amorphous SiC:H dielectric whose H atomic fraction is 42% (represented by Si₄₀C₄₄H₆₀), reaction Si-Si + HCl → Si-Cl + H-Si of one molecule with one Si-Si bond, at one 2.39 Å bond picked as typical, with the attacked Si bonded to 2 C and 2 Si, and the leaving Si to 1 H, 2 C and 1 Si at angles of 98°, 116° and 116° to the bond by r2SCAN on r2SCAN+rVV10 geometries (remark: not checked against measurements; the glass is a bond-switching model) -> energy of the unreacted molecule adjacent to the bond vs. the isolated molecule and guest-free glass 0.46 eV
low-density non-crystalline InGaZnO₄ (mass density 4.75 g/cm³), O vacancy (charge +1; the missing O was bonded to 3 In; nearest metals In at 1.8 Å, In at 2.0 Å, In at 2.2 Å, Zn at 3.2 Å and Zn at 3.4 Å) by DFT-HSE06 (remark: not checked against measurements; a learned potential made the glass) -> energy with respect to the mean of the two adjacent charge states (positive means this state is never stable) 0.74 eV
MgO (magnesium monoxide), interstitial hydrogen (Hᵢ), charge +1, C3v symmetry, local vibrational mode: the 2nd highest of 2, a bend or wag of H across its bond to O, 2-fold degenerate by PBEsol at r2SCAN's lattice -> harmonic wavenumber ν̃ 1137 1/cm
antipolar orthorhombic Pbca ZrO₂ with a germanium cation fraction of 6.25%, film constrained in plane to the (111) net of the polar phase, biaxially strained by -3%, own lowest-energy orientation, alloy modeled by one Zr₃₀Ge₂O₆₄ SQS by DFT-r2SCAN (remark: not checked against measurements) -> minimum pseudocubic lattice parameter 4.988 angstrom, bpc (apc ≤ bpc ≤ cpc) 5.035 angstrom, maximum pseudocubic lattice parameter 5.213 angstrom